Simulation summary

A surface Ge atom (bonded to 3 Ge, and to C of the adsorbate; 0.5 Å below the adsorbate-free surface's top heavy atom; one of 2 alike) beside intact adsorbed thiophene on clean (100) surface of germanium with p(2×2) ordering of buckled dimers (adsorbate coverage of 0.78 per nm²) was studied in r2SCAN+rVV10, where its d_min(Ge–Ge) equals 2.46 Å, its largest bonded Ge–Ge distance equals 2.50 Å and its Ge–C bond length to the adsorbate equals 2.06 Å.